Computed values

## C2H3AgClN (P21/m), at 4.5 GPa
r2SCAN+D3(BJ) results
longest Cl–X distance (X = first-shell neighbor): 2.474 Å
(V − V0)/V0: -16.38 %

## ClLuMoO4 (P-1)
DFT-r2SCAN results
longest Cl–X distance (X = first-shell neighbor): 2.689 Å

## BrCl3CsOV (P1), under biaxial strain of -1% in the (100) plane
DFT-r2SCAN results
longest Cl–X distance (X = first-shell neighbor): 2.290 Å
strain component in the direction normal to (100): 1.120 %

## BrCl (Cmcm), under biaxial strain of -0.5% in the (100) plane
HSE06+D3 results
longest Cl–X distance (X = first-shell neighbor): 2.371 Å

## Cl4RbSTa (C2), under biaxial strain of -2% in the (010) plane
DFT-PBEsol results
longest Cl–X distance (X = first-shell neighbor): 2.361 Å
strain component in the direction normal to (010): 1.683 %

## Cl2FLu (C2/c), under an applied pressure of 16 GPa
DFT-r2SCAN results
longest Cl–X distance (X = first-shell neighbor): 3.252 Å
(V − V0)/V0: -15.56 %

## AgCl3Na2 (Immm)
DFT-HSE06 results
longest Cl–X distance (X = first-shell neighbor): 2.836 Å

## ClN3 (Cmc2_1), under an applied pressure of 2 GPa
HSE06+D3 results
longest Cl–X distance (X = first-shell neighbor): 1.716 Å
(V − V0)/V0: -15.36 %

## AgBrCl (P2_1/m), [010] axis strained uniaxially by -1%
r2SCAN+D3(BJ) results
longest Cl–X distance (X = first-shell neighbor): 2.476 Å
average transverse strain: 0.378 %

## BrClN (P-1), under biaxial strain of +0.8% in the (100) plane
HSE06+D3 results
longest Cl–X distance (X = first-shell neighbor): 2.372 Å

## Cl2Se2Th (C2/m), under biaxial strain of -3% in the (001) plane
r2SCAN+D3(BJ) results
longest Cl–X distance (X = first-shell neighbor): 2.804 Å
strain component in the direction normal to (001): 2.280 %

## HgTl2PbCl4 (C2/m), -1% biaxial strain in the (100) plane
DFT-r2SCAN results
longest Cl–X distance (X = first-shell neighbor): 3.228 Å
strain component in the direction normal to (100): 1.675 %

## Cl4GaSeTa (C2), [100] axis strained uniaxially by -1%
r2SCAN+rVV10 results
longest Cl–X distance (X = first-shell neighbor): 2.361 Å
average transverse strain: 0.330 %

## K2HfCl2I4 (C2/m), -2.4% uniaxial strain along [001]
DFT-r2SCAN results
longest Cl–X distance (X = first-shell neighbor): 2.429 Å
average transverse strain: 0.740 %

## ClCsHORb (P1), under biaxial strain of -0.75% in the (001) plane
DFT-r2SCAN results
longest Cl–X distance (X = first-shell neighbor): 2.848 Å
strain component in the direction normal to (001): 0.518 %

## Cl3Te (Cm), under an applied pressure of 2 GPa
HSE06+D3 results
longest Cl–X distance (X = first-shell neighbor): 2.673 Å
(V − V0)/V0: -16.25 %

## La2Br4ICl (Amm2)
DFT-r2SCAN results
longest Cl–X distance (X = first-shell neighbor): 2.823 Å

## Cl4I2InNa3 (P-1), under biaxial strain of +2% in the (001) plane
DFT-HSE06 results
remark: doubtful: two programs disagree under PBEsol
longest Cl–X distance (X = first-shell neighbor): 3.123 Å

## Cl3F (Cmc2_1), under an applied pressure of 4 GPa
HSE06+D3 results
longest Cl–X distance (X = first-shell neighbor): 1.968 Å
(V − V0)/V0: -28.96 %

## ClIn (Cmcm), under biaxial strain of +1.5% in the (001) plane
DFT-r2SCAN results
longest Cl–X distance (X = first-shell neighbor): 3.151 Å
strain component in the direction normal to (001): -1.539 %